Calculated properties

ωB97M-V/C-PCM//B3LYP-D4 predicts that V–O bond cleavage in VO(OH)2-OVO(OH)2 (a cluster model of V2O5) by HF together with H3O⁺ in aqueous solution (microsolvated by 3 additional H2O, c(preassociated etchant) = 1 mol/L, entering ligand first adds to the metal center) (remark: this method missed its lab check; includes the metal's uptake of water; the metal may hold too few waters; forms with a further bridge, which can be much lower, were left out) has a Gibbs energy ΔG of the post-reactive complex relative to the reactants at infinite separation (25 °C) of 26.6 kJ mol⁻¹.
rev-vdW-DF2 on r2SCAN+rVV10 geometries gives the reaction Si-O + H2O → Si-OH + H-O of one molecule with one Si-O bond in a-Hf2Si2O5N2 (single representative site, bond length 1.59 Å, bond angle 129° at the leaving O, nearest neighbors 4 O for the attacked Si and 1 Si and 1 Hf for the leaving O) (remark: not checked against measurements; a learned potential made the glass; other bonds change too; the search is unsure in glasses with a metal) a pre-reaction complex (PRC) formation energy from the free gas molecule and the empty glass host of 0.67 eV.
r2SCAN + spin-orbit coupling gives orthorhombic SnSr (No. 63) (after r2SCAN structural relaxation, unit cell with c < a < b) a specific Sharvin conductance, (111) plane of 0.208 ×10¹⁵ S/m².
DD-PBE0 on HSE06 geometries predicts that interstitial Fe in monoclinic HfO2 (P21/c) (charge +2, spin 2, about Ci symmetry, nucleus: Hf with 7 O at 2.03 to 2.24 Å, 3.79 Å from the atom with the most spin, mean of 2 alike) (remark: hardly checked against measurements for such a metal; the isotropic part lacks core polarization) has a Hf-177 isotropic HFCC of 1.66 MHz and an axial part (A∥ − A_iso)/2 of the ¹⁷⁷Hf hyperfine tensor of 0.22 MHz.
HSE06 predicts that Cr adatom on free-standing monolayer 2H-MoTe2 (remark: the same atoms are lower as another defect; the spin is unsure; such sites, shapes and spins missed their lab check) has a net spin magnetic moment (q = 0) of 6 μ_B.
optB88-vdW//rev-vdW-DF2 predicts that Ru(CH3C(CH2)C(CH2)CH2)(CO)3 adsorbed on Ru/Si-terminated CsCl-type RuSi(110) (remark: the same calculation in rev-vdW-DF2 missed its lab check) has a formation energy referenced to solid Ru and gas-phase CH4, H2O and H2 of 9.26 eV.
PBE0-D3(BJ)//ωB97X-D3(BJ) gives the gas-phase dissociative ionization e⁻ + Co(CO)(NO)(CNMe) → Co(CO)(NO) + CNMe⁺ + 2 e⁻ (CNMe: methyl isocyanide) (remark: not checked against measurements) a thermochemical threshold at 0 K of 12.83 eV.
PBE0-D3(BJ)//ωB97X-D3(BJ) gives the gas-phase ion-pair formation e⁻ + Pt(CO)2(NCMe) → Pt(CO)2⁻ + MeCN⁺ + e⁻ (NCMe: acetonitrile) (remark: not checked against measurements) a thermochemical threshold at 0 K of 11.17 eV.